Calculated properties

Within rev-vdW-DF2, the surface reaction AlCl2(ads) + CuI(ads) → AlCl2I(ads) + Cu(ads) on Al-terminated θ-CuAl2(001) (remark: the saddle is only one stage's, and another may be higher; DFT didn't follow the whole path) is found to have a Cu-I distance in the transition state (breaking bond) of 3.60 Å, a Al-I distance in the transition state (forming bond) of 2.58 Å, a magnitude of the transition state's imaginary frequency (rigid slab) of 28 cm-1 and a zero-point correction to the forward barrier of -0.01 eV.